{"compound": "Ta5Nb2V", "space_group": "Pbam, No. 55", "method": "DFT (r2SCAN)", "cell volume per atom [Å^3/atom]": 18}
{"compound": "RbCu2I3", "space_group": "Pnma, No. 62", "method": "r2SCAN+rVV10", "cell volume per atom [Å^3/atom]": 33}
{"compound": "NaAg2AcF8", "space_group": "I422, No. 97", "method": "DFT (r2SCAN)", "cell volume per atom [Å^3/atom]": 15}
{"compound": "CaCuSn", "space_group": "P-6m2, No. 187", "method": "DFT (r2SCAN)", "cell volume per atom [Å^3/atom]": 23}